Relaxed structures from a DFT study of the aqueous cleavage of the Si-H bond of SiH(CH3)2-H (a cluster model of hydrogen-rich SiC or SiCO) by OH⁻; 3 further explicit waters

They can include metastable forms and fragments. Learned potentials proposed many of the starting structures.

The reactants' complex (2 C, 15 H, 4 O and 1 Si atoms, charge -1, singlet), relaxed in B3LYP-D4 in a continuum of water:
22
pbc="F F F"
C -2.215 0.027 -0.51
Si -1.197 -1.497 -0.13
C -0.411 -1.409 1.564
H -2.066 -2.708 -0.212
O 2.904 -0.708 0.177
O 0.634 0.942 -2.741
O 1.691 1.526 -0.426
O 0.108 2.365 1.477
H -2.688 -0.048 -1.502
H -3.009 0.159 0.243
H -1.579 0.927 -0.501
H -0.142 -1.665 -1.171
H -1.186 -1.342 2.346
H 0.232 -0.518 1.645
H 0.206 -2.3 1.766
H 2.431 0.167 -0.041
H 2.388 -1.093 0.9
H 0.415 0.001 -2.672
H 1.047 1.174 -1.839
H 2.37 2.202 -0.562
H -0.651 1.765 1.459
H 0.718 2.033 0.732

The products' complex (2 C, 15 H, 4 O and 1 Si atoms, charge -1, singlet), relaxed in B3LYP-D4 in a continuum of water:
22
pbc="F F F"
C 1.226 -1.551 1.798
Si 0.301 -0.099 1.048
C 1.442 1.391 1.001
H -1.928 3.026 -0.251
O -0.3 -0.457 -0.417
O -2.896 -0.466 -0.792
O 0.281 -2.799 -1.461
O 0.303 1.073 -2.464
H 1.592 -1.306 2.81
H 0.579 -2.441 1.876
H 2.098 -1.82 1.178
H -0.819 0.241 1.996
H 1.817 1.632 2.01
H 0.923 2.282 0.609
H 2.313 1.195 0.353
H 0.077 0.504 -1.662
H -3.164 0.463 -0.76
H -1.9 -0.448 -0.629
H -0.128 -2.789 -2.338
H 0.056 -1.9 -1.063
H -1.73 2.352 -0.544
H -0.143 1.916 -2.296

An intermediate (2 C, 15 H, 4 O and 1 Si atoms, charge -1, singlet), relaxed in B3LYP-D4 in a continuum of water:
22
pbc="F F F"
C 1.172 2.316 -0.662
Si -0.413 1.334 -1.014
C -1.563 0.862 0.416
H -1.241 2.641 -1.352
O 1.492 -0.67 1.713
O -0.37 -2.752 2.059
O -1.133 -2.437 -0.631
O 0.541 -0.422 -0.714
H 0.974 3.039 0.148
H 1.445 2.909 -1.553
H 2.043 1.708 -0.374
H -0.625 0.798 -2.404
H -1.203 0.036 1.047
H -2.549 0.573 0.011
H -1.73 1.745 1.055
H 2.407 -0.979 1.649
H 0.322 -2.053 2.048
H -0.704 -2.741 1.133
H -0.477 -1.671 -0.728
H -0.795 -3.136 -1.211
H 1.183 -0.554 0.754
H 1.223 -0.544 -1.39

An intermediate (2 C, 15 H, 4 O and 1 Si atoms, charge -1, singlet), relaxed in B3LYP-D4 in a continuum of water:
22
pbc="F F F"
C 1.528 -1.177 0.123
Si -0.133 -1.341 0.959
C -1.245 -2.521 0.04
H 0.241 1.973 1.913
O -0.917 0.122 1.038
O 1.798 2.461 0.061
O 0.347 1.933 -2.272
O -2.097 0.998 -1.231
H 1.411 -0.78 -0.899
H 2.024 -2.16 0.056
H 2.191 -0.496 0.681
H 0.085 -1.851 2.348
H -2.227 -2.611 0.532
H -1.409 -2.174 -0.994
H -0.79 -3.524 -0.005
H -0.389 0.946 1.439
H 1.167 2.258 0.83
H 2.492 1.789 0.143
H 0.864 2.114 -1.453
H -0.527 1.627 -1.945
H -1.718 0.691 -0.365
H -2.695 1.724 -1
